According to HSE, Ca₂Zn₃Ga₄Al (P4̄m2, no. 115) (remark: doubtful) has a density of states within about 0.4 eV of the Fermi energy of 0.243 states/eV per atom.
At the HSE level, a neutral Pd interstitial in LuPd2Si2 (I4/mmm) (25-atom cell) shows a density of states within about 0.4 eV of the Fermi energy of 0.353 states/eV per atom.
According to HISS, a (010)-oriented surface of zinc tin trioxide (Pnc2, no. 30) (3.9 Å thick film) has a conduction band minimum below the vacuum level of 4.57 eV.
According to GGA-PBEsol, HfZr₂Pt₂NiAl₃ (Amm2, no. 38) has a density of states within about 0.4 eV of the Fermi energy of 0.421 states/eV per atom.
At the GGA-PBEsol level, Sb substituting for Te (next to 3 Cd and 1 Zn) in Cd3ZnSeTe3 (Pmm2) (1 in 12) shows a computed widest gap in the density of states around EF of 0.428 eV and a computed HOMO-LUMO energy gap ΔEHL of 0.000 eV.
According to WC, AgCu2Zn3 (P4/mmm) has a lowest Γ-point phonon frequency excluding acoustic modes (imaginary reported as negative) of 92.27 cm-1.
At the r²SCAN level, a (101̄0)-oriented surface of Sc₄PdCu₂Ga (R3̄m, no. 166) (4.0 Å thick film) shows an E_surf of 1.52 J m⁻².
According to LDA, the (11-20) surface of CsYMnBr6 (P312) (3.5 Å film) has a computed E_gap of 2.08 eV.